Computed values

Formula  Symmetry  System  Method  Remark  Result  observed
ZrAuSiAs  P4/nmm, tetragonal  -  PBEsol  -  electronic DOS in a window of about ±0.2 eV centered on the Fermi energy 0.219 states/eV per atom  -
Zr4Al2CN  P-3m1  -1.5% uniaxial strain along [11-20]  PET-OMat-S (machine-learned potential)  -  V/N 17 Å3/atom  -
MnGe2Cr2O6  Pnnm, orthorhombic  -  r2SCAN  -  net spin moment 0.3 Bohr magnetons per atom  -
ε-FeSi  P2_13, cubic  -  PBEsol  -  formation energy -0.6 eV/atom  formation enthalpy -19 kcal/mol (298 K)
Al8P7As  R3  -  GFN1-xTB (tight binding)  -  V/N 20 Å3/atom  -
LuYAl2O6  R32, rhombohedral  (0001) biaxial strain, ε∥ = +2%, ε⊥ = 0  PBE  -  reciprocal of the direction-averaged inverse hole effective mass 0.879 m0; elastic strain energy 12.37 meV per atom; average in-plane normal stress (+ tensile, − compressive) 9.729 GPa  -
Sr2SnTiO6  P4/mmm, tetragonal  -  rigid-ion Morse (force field)  -  elastic stiffness c44 104.0 GPa  -
hcp Ir  P6_3/mmc, hexagonal  at a pressure of 10 GPa  LDA  without LO-TO splitting  highest-frequency Γ mode without LO–TO splitting 224 cm⁻¹  -